Q: What does PET-OMat-S (machine-learned potential) give for a two-dimensional crystal of BGeTe?
A: The in-plane ⟨Y2D⟩ is 99.75 N/m.

Task: estimate the SevenNet-l3i5 (machine-learned potential) result for a sheet of SnSeTe.
Answer: in-plane ⟨Y2D⟩ 25.51 N/m

Q: What does DFT (PBEsol) give for a two-dimensional crystal of SnSSe?
A: The in-plane ⟨Y2D⟩ is 65.09 N/m.

Task: estimate the DFT (PBE) result for a two-dimensional crystal of TiSeTe.
Answer: in-plane ⟨Y2D⟩ 51.33 N/m

Task: estimate the DFT (PBE) result for a two-dimensional crystal of Bi₂Te₃.
Answer: in-plane ⟨Y2D⟩ 49.77 N/m

Task: estimate the SevenNet-0 (machine-learned potential) result for a two-dimensional crystal of VS₂.
Answer: in-plane ⟨Y2D⟩ 63.87 N/m

Q: What does r2SCAN meta-GGA give for a sheet of PbTe?
A: The in-plane ⟨Y2D⟩ is 45.43 N/m.

Task: estimate the DFT (PBEsol) result for a two-dimensional crystal of PbF₂.
Answer: in-plane ⟨Y2D⟩ 30.19 N/m